r²SCAN+rVV10 gives La3Pd3Te4 [I-43d] a perceptual lightness L* of 71, an a* value of 4, a CIE 1976 b* coordinate of 6 and a CIELAB chroma of 7.
r²SCAN predicts that ZnCu2Mn [Fm-3m, no. 225] has a perceptual lightness L* of 83, an a* value of 6, a CIE 1976 b* coordinate of 30 and a CIELAB chroma of 30.
r²SCAN gives Ag3Pd [Pm-3m, no. 221] a perceptual lightness L* of 82, an a* value of 1, a CIE 1976 b* coordinate of 12 and a CIELAB chroma of 12.
r²SCAN gives InCr4GeC2 [P-6m2, no. 187] a perceptual lightness L* of 77, an a* value of 1, a CIE 1976 b* coordinate of 1 and a CIELAB chroma of 1.
r²SCAN gives Pt4Ru2W [C2/m, no. 12] a perceptual lightness L* of 86, an a* value of 1, a CIE 1976 b* coordinate of 1 and a CIELAB chroma of 1.
r²SCAN gives Au3Mg [Cmcm, no. 63] a perceptual lightness L* of 91, an a* value of -1, a CIE 1976 b* coordinate of 15 and a CIELAB chroma of 15.
r²SCAN gives InNb4SiC2 [P-6m2, no. 187] a perceptual lightness L* of 76, an a* value of 0.00, a CIE 1976 b* coordinate of 3 and a CIELAB chroma of 3.
r²SCAN predicts that Sn5Ni6Ca3 [Immm, no. 71] has a perceptual lightness L* of 75, an a* value of 1, a CIE 1976 b* coordinate of 6 and a CIELAB chroma of 6.
r²SCAN predicts that Ag4Mg8Sr [I4/mmm, no. 139] has a perceptual lightness L* of 90, an a* value of 1, a CIE 1976 b* coordinate of 6 and a CIELAB chroma of 6.
r²SCAN gives BiSnNb [Fddd, no. 70] a perceptual lightness L* of 78, an a* value of 1, a CIE 1976 b* coordinate of -1 and a CIELAB chroma of 2.
r²SCAN predicts that Pt5GeSi [P4/mmm, no. 123] has a perceptual lightness L* of 84, an a* value of 1, a CIE 1976 b* coordinate of 1 and a CIELAB chroma of 1.
r²SCAN predicts that Al4Zn3PdY2 [P-4m2, no. 115] has a perceptual lightness L* of 78, an a* value of 0.00, a CIE 1976 b* coordinate of 0.00 and a CIELAB chroma of 0.00.
r²SCAN gives Co2ZrSi2 [I4/mmm, no. 139] a perceptual lightness L* of 73, an a* value of 1, a CIE 1976 b* coordinate of 3 and a CIELAB chroma of 4.
r²SCAN gives AlTc2Pa [P4/mmm, no. 123] a perceptual lightness L* of 77, an a* value of -1, a CIE 1976 b* coordinate of -2 and a CIELAB chroma of 2.
r²SCAN+rVV10 gives SrCaBi2 [P4/mmm] a perceptual lightness L* of 81, an a* value of 3, a CIE 1976 b* coordinate of 36 and a CIELAB chroma of 36.
r²SCAN+rVV10 gives Pb2KCl6 [P4_2/mnm, no. 136] a perceptual lightness L* of 38, an a* value of -2, a CIE 1976 b* coordinate of 3 and a CIELAB chroma of 3.